| compound | space group | system | theory | remark | result | lab value |
|---|---|---|---|---|---|---|
| corundum-type In2O3 | R-3c | (0001) surface, 12.3 Å film | PBE | - | specific surface energy 1.04 J/m2 | - |
| ZrO2 | P42/nmc | (100) surface, 9.1 Å film | HSE06@PBE | - | ionization potential 6.25 eV | - |
| In2AlGaP4 | Cm | (010) surface, 10.1 Å film | PBE0@PBE | - | electron affinity χ 3.70 eV | - |
| low quartz (silicon(IV) oxide) | - | (0001) face, d_slab = 12.7 Å | r2SCAN | - | ionization potential 8.70 eV | SiO2 (amorphous): ionisation energy 9.4 eV |
| BiSbTe3 | P2/m | nanosheet, 2-layer slab | LDA | - | computed bandgap 0.39 eV | - |
| FeLaSi | P4/nmm | Ni replacing Fe, sublattice concentration 1/8 | PBEsol | doubtful: it includes the strain energy of another functional's geometry | energy of substitution -0.47 eV | - |
| Mn2SSe | P3m1 | - | PBEsol | not the ground state | computed bandgap 0.00 eV | - |
| ZrTiGe2 | Amm2 | - | r2SCAN | - | computed bandgap 0.00 eV | - |